Ti3TaAl2C2 (P3m1), Hf substituting for Ti (site 2 of 3), 1 in 12 by DFT (PBEsol) → substitution energy E_sub 0.26 eV
epsilon-FeSi-type nickel monosilicide, In-for-Ni substitution, 1-in-16 replacement by DFT (PBEsol) → substitution energy E_sub 4.51 eV
beta-W-type Nb3In, Ti-for-Nb substitution, 1-in-24 replacement by PET-OMAD-S (machine-learned potential) → substitution energy E_sub -0.23 eV
ordered Ba0.5Sr0.5AgP (P-3m1, #164), Ge-for-P substitution, 1-in-8 replacement by DFT (PBEsol) → substitution energy E_sub 1.13 eV